ZrTi3S4Se4 (Cm) | rVV10 (remark: doubtful: the cell and its end members may not have kept one structure) | energy of mixing from ZrSSe and TiSSe in the P63mc structure 17.20 meV/atom